{"formula": "Al₂Ni₃", "sg": "P4/mmm", "case": "(001) biaxial strain, ε∥ = +2.25%, ε⊥ = 0", "xc": "DFT (PBEsol)", "average nearest-neighbor distance [Å]": 2.486, "shortest center-to-vertex distance in the Al coordination polyhedron [Å]": 2.458, "largest Al–ligand distance in the first coordination shell [Å]": 2.943}
{"formula": "Pb₂TaScGe₂", "sg": "C2", "case": "(100) biaxial strain, ε∥ = +4.5%, ε⊥ = 0", "xc": "DFT (PBE)", "average nearest-neighbor distance [Å]": 2.929, "shortest center-to-vertex distance in the Ge coordination polyhedron [Å]": 2.885, "largest Ge–ligand distance in the first coordination shell [Å]": 3.097}
{"formula": "MnI₂", "case": "atomically thin sheet", "xc": "DFT (PBE)", "average nearest-neighbor distance [Å]": 2.917, "vertical distance between the top and bottom atoms [Å]": 3.305, "unit cell dimension a [Å]": 4.163, "average Mn-site bond length (6 nearest neighbors) [Å]": 2.917}
{"formula": "HfSiO₄", "sg": "C2", "case": "in the GeSiO₄ lattice", "xc": "DFT (PBE)", "average nearest-neighbor distance [Å]": 1.743, "average Hf-site bond length (4 nearest neighbors) [Å]": 1.944}